Simulation summary

When BaMg2As2 [#139] is calculated with PET-OMAD-S (machine-learned potential), the volume is 25.2 Å3/atom. When SrNb2Pt2 [#139] is calculated with r2SCAN+SOC, the volume is 21.7 Å3/atom. We ran TPSSh on NbOsSb [#216] and found that its volume is 19.7 Å3/atom. We ran r2SCAN+rVV10 on Cu2CdSnTe4 [#121] (under uniaxial strain of -1.6% in the [001] direction) and found that its volume is 29.6 Å3/atom.